r²SCAN gives calcium monophosphide (P-6m2) (remark: signs depend on the cell's orientation) a second-harmonic coefficient (d22) of -9.76 pm/V.
r²SCAN gives CaAu2SnSe4 (I222) (remark: signs depend on the cell's orientation) a second-harmonic coefficient (d14) of 15.0 pm/V.
r²SCAN predicts that Ga5As2PS3 (Pmm2) (remark: signs depend on the cell's orientation) has a second-harmonic coefficient (d31) of 34.7 pm/V, a second-harmonic coefficient (d32) of -33.3 pm/V and a second-harmonic coefficient (d33) of 3.65 pm/V.
r²SCAN gives Pb9TiO11 (P4) (remark: signs depend on the cell's orientation) a second-harmonic coefficient (d33) of 2.80 pm/V and a second-harmonic coefficient (d31) of 1.71 pm/V.
r²SCAN gives hafnium tungstate (P2_13) (remark: signs depend on the cell's orientation) a second-harmonic coefficient (d14) of -0.50 pm/V.
r²SCAN gives Cu4ZrSe4 (I-42m) (remark: signs depend on the cell's orientation) a second-harmonic coefficient (d14) of -65.2 pm/V.
r²SCAN predicts that CsSbClF3 (I-42m) (remark: signs depend on the cell's orientation) has a second-harmonic coefficient (d14) of -0.11 pm/V.
r²SCAN predicts that Y3WO6(BO3) (P6_3) (remark: signs depend on the cell's orientation) has a second-harmonic coefficient (d33) of -1.18 pm/V and a second-harmonic coefficient (d31) of 0.04 pm/V.
r²SCAN gives BaAg2SiSe3S (Cm) (remark: signs depend on the cell's orientation) a second-harmonic coefficient (d13) of -10.8 pm/V, a second-harmonic coefficient (d12) of 6.15 pm/V, a second-harmonic coefficient (d33) of 1.49 pm/V, a second-harmonic coefficient (d11) of -1.37 pm/V, a second-harmonic coefficient (d32) of 1.24 pm/V and a second-harmonic coefficient (d31) of -0.29 pm/V.
r²SCAN predicts that KBS4O12Cl4 (Cc) (remark: signs depend on the cell's orientation) has a second-harmonic coefficient (d11) of 0.29 pm/V, a second-harmonic coefficient (d33) of 0.23 pm/V, a second-harmonic coefficient (d31) of -0.15 pm/V, a second-harmonic coefficient (d32) of 0.14 pm/V, a second-harmonic coefficient (d12) of 0.10 pm/V and a second-harmonic coefficient (d13) of -0.07 pm/V.
r²SCAN gives Zr2Se3S (Pmn21) (remark: signs depend on the cell's orientation) a second-harmonic coefficient (d33) of 26.1 pm/V, a second-harmonic coefficient (d32) of -11.4 pm/V and a second-harmonic coefficient (d31) of -10.4 pm/V.
r²SCAN gives 57R-SiC (R3m) (remark: signs depend on the cell's orientation) a second-harmonic coefficient (d33) of 10.6 pm/V, a second-harmonic coefficient (d31) of -5.73 pm/V and a second-harmonic coefficient (d22) of 0.42 pm/V.
r²SCAN predicts that C3H5N5O3Zn (Cc) (remark: signs depend on the cell's orientation) has a second-harmonic coefficient (d12) of -2.33 pm/V, a second-harmonic coefficient (d11) of 1.86 pm/V, a second-harmonic coefficient (d31) of 1.62 pm/V, a second-harmonic coefficient (d32) of -1.52 pm/V, a second-harmonic coefficient (d33) of -0.38 pm/V and a second-harmonic coefficient (d13) of 0.31 pm/V.
r²SCAN gives RbB3O5 (P212121) (remark: signs depend on the cell's orientation) a second-harmonic coefficient (d14) of 0.08 pm/V.
r²SCAN gives Mg3HgS4 (Pmn2_1) (remark: signs depend on the cell's orientation) a second-harmonic coefficient (d33) of -8.48 pm/V, a second-harmonic coefficient (d31) of 4.17 pm/V and a second-harmonic coefficient (d32) of 3.76 pm/V.
r²SCAN gives AgGa5Se4S4 (P-42m) (remark: signs depend on the cell's orientation) a second-harmonic coefficient (d14) of 22.0 pm/V.
r²SCAN predicts that GaAlN2 (P3m1) (remark: signs depend on the cell's orientation) has a second-harmonic coefficient (d22) of 1.45 pm/V, a second-harmonic coefficient (d31) of -0.61 pm/V and a second-harmonic coefficient (d33) of -0.40 pm/V.
r²SCAN gives LaMgON (Pca21) (remark: signs depend on the cell's orientation) a second-harmonic coefficient (d33) of -9.00 pm/V, a second-harmonic coefficient (d31) of -3.87 pm/V and a second-harmonic coefficient (d32) of -0.16 pm/V.
r²SCAN predicts that N2H9InP2O8 (Fdd2) (remark: signs depend on the cell's orientation) has a second-harmonic coefficient (d33) of -1.03 pm/V, a second-harmonic coefficient (d31) of 0.55 pm/V and a second-harmonic coefficient (d32) of -0.23 pm/V.
r²SCAN predicts that Ag4(SO4)Te (P2_13) (remark: signs depend on the cell's orientation) has a second-harmonic coefficient (d14) of -15.6 pm/V.
r²SCAN predicts that Ag2HgSiS4 (Pmn2_1) (remark: signs depend on the cell's orientation) has a second-harmonic coefficient (d33) of 38.2 pm/V, a second-harmonic coefficient (d31) of -12.9 pm/V and a second-harmonic coefficient (d32) of -12.3 pm/V.
r²SCAN gives Al5As2PSe3 (Pmm2) (remark: signs depend on the cell's orientation) a second-harmonic coefficient (d32) of 17.7 pm/V, a second-harmonic coefficient (d31) of -15.9 pm/V and a second-harmonic coefficient (d33) of -4.63 pm/V.
r²SCAN gives Sr2ScAlS5 (Cmc2_1) (remark: signs depend on the cell's orientation) a second-harmonic coefficient (d32) of 3.67 pm/V, a second-harmonic coefficient (d31) of -3.41 pm/V and a second-harmonic coefficient (d33) of 1.70 pm/V.
r²SCAN predicts that LaRhTe (F-43m) (remark: signs depend on the cell's orientation) has a second-harmonic coefficient (d14) of -91.5 pm/V.